Calculated properties

## B1 CdO (001), 16.3 Å film
WC results
density of electronic states g(E) within roughly 0.2 eV on either side of the Fermi level: 0.047 states/eV per atom

## HfTi2N3 in P-3m1, (10-10) surface, 5.3 Å film
PBEsol results
remark: doubtful: the average over energy may be far from the value at the Fermi level itself, and can even change the other way
density of electronic states g(E) within roughly 0.2 eV on either side of the Fermi level: 0.526 states/eV per atom

## TiS2 in P-3m1
LDA results
remark: doubtful
density of electronic states g(E) within roughly 0.2 eV on either side of the Fermi level: 0.210 states/eV per atom

## 1T-CoTe₂, two-dimensional (2D) nanosheet, 2 layers
rev-vdW-DF2 results
density of electronic states g(E) within roughly 0.2 eV on either side of the Fermi level: 0.575 states/eV per atom

## CrB-type CaSi (001), 3.9 Å film
revPBE+D3(BJ) results
density of electronic states g(E) within roughly 0.2 eV on either side of the Fermi level: 1.185 states/eV per atom

## ThReB₄ (010) in Cmmm, no. 65, 4.8 Å film
r2SCAN+SOC results
density of electronic states g(E) within roughly 0.2 eV on either side of the Fermi level: 0.681 states/eV per atom

## PtPd2Ni3Si3 in Amm2, (010) surface, 5.3 Å film
r²SCAN results
density of electronic states g(E) within roughly 0.2 eV on either side of the Fermi level: 0.319 states/eV per atom

## β-Sn in I41/amd, (001) surface, 11.1 Å film
LDA (VWN) results
remark: doubtful
density of electronic states g(E) within roughly 0.2 eV on either side of the Fermi level: 0.469 states/eV per atom